Computed values

DFT (r2SCAN) run on strontium palladium boride (SrPd4B) (Pnma) finished: width of the hyperbolic energy window = 0.00 eV, CIE 1976 a,b chroma = 4, perceptual lightness L* = 78, CIELAB a* = 1, colour coordinate b* = 4, minimum plasma frequency over polarization directions = 2.44 eV
r2SCAN+rVV10 run on intermetallic Mg2Cu (Pnma) finished: width of the hyperbolic energy window = 0.00 eV, CIE 1976 a,b chroma = 1, perceptual lightness L* = 92, CIELAB a* = 0.00, colour coordinate b* = 1, minimum plasma frequency over polarization directions = 6.74 eV
DFT (r2SCAN) run on Mg5InGa (P4/mmm) finished: width of the hyperbolic energy window = 0.00 eV, CIE 1976 a,b chroma = 4, perceptual lightness L* = 89, CIELAB a* = -1, colour coordinate b* = -4, minimum plasma frequency over polarization directions = 4.80 eV
DFT (r2SCAN) run on intermetallic ScSn2 (I41/amd) finished: width of the hyperbolic energy window = 0.00 eV, CIE 1976 a,b chroma = 3, perceptual lightness L* = 81, CIELAB a* = 2, colour coordinate b* = 3, minimum plasma frequency over polarization directions = 2.91 eV
DFT (r2SCAN) run on yttrium copper silicide (Y3Cu2Si4) (P-62m) finished: width of the hyperbolic energy window = 0.00 eV, CIE 1976 a,b chroma = 2, perceptual lightness L* = 74, CIELAB a* = 1, colour coordinate b* = 1, minimum plasma frequency over polarization directions = 3.34 eV
DFT (r2SCAN) run on MgAlB4 (P6/mmm) finished: width of the hyperbolic energy window = 0.16 eV, CIE 1976 a,b chroma = 8, perceptual lightness L* = 72, CIELAB a* = -6, colour coordinate b* = 5, minimum plasma frequency over polarization directions = 5.47 eV
DFT (r2SCAN) run on sodium mercury antimonide (Na3Hg5Sb) (P63/mcm) finished: width of the hyperbolic energy window = 0.00 eV, CIE 1976 a,b chroma = 7, perceptual lightness L* = 85, CIELAB a* = 0.00, colour coordinate b* = 7, minimum plasma frequency over polarization directions = 2.29 eV
DFT (r2SCAN) run on cubic BaPtAs finished: width of the hyperbolic energy window = 0.00 eV, CIE 1976 a,b chroma = 1, perceptual lightness L* = 69, CIELAB a* = 1, colour coordinate b* = 1, minimum plasma frequency over polarization directions = 1.52 eV